GaB$_3$N$_3$P (P3m1) by PBE+D3(BJ) (remark: doubtful: the gap is so narrow that the bands may be inverted) -> electron effective mass m* 0.90 mₑ
ZnN$_4$H$_8$Br$_2$ (C2/m), under biaxial strain of +2% in the (001) plane by GLLB-SC (remark: doubtful) -> hole eff. mass (directional harmonic avg.) 1.570 mₑ
ordered Hg$_{0.4}$Cd$_{0.6}$S$_{0.8}$Se$_{0.2}$ (R3m) by Stillinger-Weber (force field) (remark: without LO-TO splitting) -> highest phonon wavenumber at q = 0 (without LO–TO splitting) 375 cm-1
AlB3N4 (Imm2), at 2 GPa by PBE+D3(BJ) -> calculated direct band gap 2.594 eV
Fe$_3$N$_4$ (Fd-3m) by HSEsol -> magnetic moment 0.6 μ_B/atom
AlScLa$_2$O$_6$ (C2/m) by MACE-MPA-0 (machine-learned potential) -> atomic volume 12 A^3/atom
ordered Zr$_{0.25}$Ti$_{0.75}$O$_2$ (P3m1) by r2SCAN -> calculated direct band gap 3.856 eV
α-FeF$_3$ by r2SCAN -> largest on-site spin moment 4.211 μB [lab value: ordered moment 4.45 μB (rhombohedral, for Fe, neutron diffraction)]